Computed values

We ran HSE06-D3(BJ)//r2SCAN+rVV10 on the reaction La-O-H* + SiCl4 → La-O-SiCl3* + HCl (next cycle's ligand exchange; following O-H* + LaCp3 → O-La(C5H5)2* + CpH and then O-La(C5H5)2* + H2O → O-La(C5H5)(OH)* + CpH and then O-La(C5H5)(OH)* + H2O → O-La(OH)2* + CpH; the grafted La is bonded to two O and two OH of the surface) on α-cristobalite SiO2(101) surface with 4.9 single silanol groups/nm² (simulation box cross-sectional area: 1.63 nm2) (remark: not checked against measurements; the starting surface has a lower form) and found that its ΔE_ads of the pre-reaction complex (negative when bound) is -1.40 eV, its reaction energy with reactants and products at infinite separation is -1.11 eV, its energy change on going from infinitely separated reactants to surface-bound products, before any desorb is -1.39 eV and its ΔE for desorption of the volatile product is 0.28 eV.
We ran rev-vdW-DF2//r2SCAN+rVV10 on the etch step (*Si)(*SiF)2SiF + Cl2(g) → (*Si)(*SiF)SiClF + *SiClF (Cl2 breaking the Si-Si chain bond) on F-terminated Si(110) (one F per surface Si atom) (simulation box with 1.25 nm² in-plane area) (remark: not checked against measurements) and found that its ΔE_ads prior to reaction (< 0 when bound) is -0.23 eV and its ΔE (separated reactants → product) is -1.41 eV.
We ran HSE06-D3(BJ)//r2SCAN+rVV10 with a CCSD(T) cluster correction on the etch step (*N)SiF3 + HF(g) → *NH + SiF4(g) (HF breaking the last Si-N back bond, with a neighbouring group of the surface as the proton's relay; once the site has reacted with 2 HF; the site also has a dative bond to *NH2) on β-Si3N4(10-10) with surface group densities of 4.5 nm⁻² for NH2 and 4.5 nm⁻² for NH (simulation box with 1.32 nm² in-plane area) (remark: not checked against measurements) and found that its ΔE_ads prior to reaction (< 0 when bound) is -0.75 eV, its ΔE_rxn with reactants and products at infinite separation is -0.44 eV, its final-state energy relative to the separated reactants (products still adsorbed) is -0.84 eV and its energy required to desorb the volatile reaction product is 0.41 eV.